Compound  Symmetry  Case  Theory  Remark  Result  measured
HgSnSb2Te5  P3m1  -  SevenNet-0 (machine-learned potential)  doubtful: it includes the strain energy of another functional's geometry  formation energy from the elements -0.17 eV/atom  -
WMoO6  P4mm  -  PET-OMat-S (machine-learned potential)  -  V/N 14.3 Å^3/atom  -
PbSrHfSnO6  Pmmm  at 6 GPa  MACE-MPA-0 (machine-learned potential)  -  V/N 13.6 Å^3/atom  -
zinc blende GaSb  F-43m  -  DFT (PBE)  -  empirically estimated Vickers hardness 4.400 GPa; polycrystalline P-wave velocity 3.984 km s⁻¹; isotropic aggregate V_S 2.362 km s⁻¹; Debye temperature from elastic wave velocities 249.4 K  microindentation hardness = 4.48 GPa, longitudinal speed of sound = 4.3 km/s, transverse speed of sound = 2.52 km/s, Debye temperature = 265 K (bulk value)